r²SCAN with spin–orbit coupling predicts that Sr2Pd3P3 (space group Immm) (remark: The undoped crystal's own electrons and holes change the coefficient by 10 μV/K or more up to 10²¹ per cm³ at 300 K, up to 10²¹ at 600 K and up to 10²¹ at 900 K, and the second set's often at heavier doping and lower temperature too. Those values, of which some even have their sign reversed, hang on the overlap, and on giving electrons and holes the same relaxation time. r2SCAN can close a real gap. HSE06 gives these bands no gap) has a ni at 300 K of 3.8e+21 cm^-3, a ni at 600 K of 3.8e+21 cm^-3 and a ni at 900 K of 3.8e+21 cm^-3.

r²SCAN with spin–orbit coupling gives electrons in Ga2TeSe2 (space group I41md) a thermopower at 900 K for a doping level of 1e+18 cm⁻³ of -672 uV/K, a thermopower at 900 K for a doping level of 1e+19 cm⁻³ of -474 uV/K, a thermopower at 900 K for a doping level of 1e+20 cm⁻³ of -280 uV/K and a thermopower at 900 K for a doping level of 1e+21 cm⁻³ of -107 uV/K.

r²SCAN with spin–orbit coupling gives Sr4SbPO (space group I4mm) a ni at 900 K of 9.6e+15 cm^-3.

r²SCAN with spin–orbit coupling predicts that electrons in Zn2InO2(PO4) (space group C2/c) has a largest ratio of power factor to scattering time at 300 K of 2.4 ×10¹⁰ W/(m K² s), a largest ratio of power factor to scattering time at 600 K of 6.7 ×10¹⁰ W/(m K² s) and a largest ratio of power factor to scattering time at 900 K of 12 ×10¹⁰ W/(m K² s).

r²SCAN+rVV10 and r²SCAN gives Ge2TeSe (space group R3m) a second-order elastic constant C11 of 77.4 GPa, a second-order elastic constant C12 of 31.0 GPa, a second-order elastic constant C13 of 17.8 GPa, a second-order elastic constant C33 of 28.8 GPa, a second-order elastic constant C44 of 11.6 GPa and a second-order elastic constant C14 of -3.4 GPa.

r²SCAN+rVV10 predicts that Ba2YInTe5 (space group Cmc21) has an average phonon frequency of the Ba atoms of 79 cm⁻¹, an average phonon frequency of the Y atoms of 126 cm⁻¹, an average phonon frequency of the In atoms of 113 cm⁻¹ and an average phonon frequency of the Te atoms of 93 cm⁻¹.

r²SCAN with spin–orbit coupling predicts that electrons as charge carriers in WMoSe3S (space group P-6m2) (remark: The undoped crystal's own electrons and holes change the coefficient by 10 μV/K or more up to 10¹⁸ per cm³ at 600 K and up to 10¹⁹ at 900 K, and the second set's often at heavier doping and lower temperature too. Those values hang on the gap, and on giving electrons and holes the same relaxation time. r2SCAN usually makes a gap too narrow. HSE06 gives these bands a gap of 0.79 eV) has a thermopower at 300 K for a doping level of 1e+18 cm⁻³ of -441 uV/K, a thermopower at 300 K for a doping level of 1e+19 cm⁻³ of -244 uV/K, a thermopower at 300 K for a doping level of 1e+20 cm⁻³ of -66 uV/K and a thermopower at 300 K for a doping level of 1e+21 cm⁻³ of -37 uV/K.

DFT-r2SCAN gives NaCaBe2(BO3)2F (space group Cc) a Frohlich constant for electrons of 3.10, a polaron binding energy E_pol (electron) of 213 meV, a polaronic electron mass of 1.1 mₑ, a hole polaron coupling constant (Froehlich alpha) of 9.22 and an effective LO phonon energy ħω_LO of 65 meV.

r²SCAN with spin–orbit coupling gives chalcopyrite CdSiSb2 (remark: The undoped crystal's own electrons and holes change the coefficient by 10 μV/K or more up to 10¹⁹ per cm³ at 900 K, and the second set's often at heavier doping and lower temperature too. Those values hang on the gap, and on giving electrons and holes the same relaxation time. r2SCAN usually makes a gap too narrow. HSE06 gives these bands a gap of 0.84 eV) a thermoelectric power of the undoped crystal parallel to the a axis at 300 K of -599 uV/K, a thermoelectric power of the undoped crystal parallel to the a axis at 600 K of -270 uV/K, a thermoelectric power of the undoped crystal parallel to the a axis at 900 K of -180 uV/K, a Sc (undoped, 300 K) of -371 uV/K, a Sc (undoped, 600 K) of -213 uV/K and a Sc (undoped, 900 K) of -149 uV/K.

DFT-r2SCAN gives CsBiO2 (space group C2/c) a vibrational free energy at 50 K of 38 meV/atom, a vibrational free energy at 100 K of 32 meV/atom, a vibrational free energy at 200 K of 9 meV/atom, a vibrational free energy at 298 K of -24 meV/atom, a vibrational free energy at 600 K of -165 meV/atom and a vibrational free energy at 1000 K of -411 meV/atom.

r²SCAN+U and HSE06 gives Ba3MgMo2O9 (space group C2) (remark: signs depend on the cell's orientation) a piezoelectric strain tensor component d14 of 2.3 pC/N, a piezoelectric strain tensor component d16 of -1.1 pC/N, a piezoelectric strain tensor component d21 of -1.8 pC/N, a piezoelectric strain tensor component d22 of 1.2 pC/N, a piezoelectric strain tensor component d23 of -4.1 pC/N and a piezoelectric strain tensor component d25 of 4.6 pC/N.

HSE06 with spin–orbit coupling predicts that p-type conduction in orthorhombic YAlO3 has a largest ratio of power factor to scattering time at 300 K of 17 ×10¹⁰ W/(m K² s), a largest ratio of power factor to scattering time at 600 K of 32 ×10¹⁰ W/(m K² s) and a largest ratio of power factor to scattering time at 900 K of 36 ×10¹⁰ W/(m K² s).